DFT results

ScGa2AlN4 in R-3m, on the lattice of ScIn2AlN4 by HSE → calculated band gap E_g 2.37 eV
CaSe₂ in C2/c, on the lattice of SrSe2 by DD-r²SCANH+SOC → calculated E_g (direct) 1.624 eV
Hf₂Ir₃Sc in P4/mmm by HSE → calculated band gap E_g 0.00 eV
FeIn₂RuSc₂ in Amm2, +3.6% uniaxial strain along [100] by GGA-PBEsol (remark: without LO-TO splitting) → highest optical phonon frequency at Γ 280 cm^-1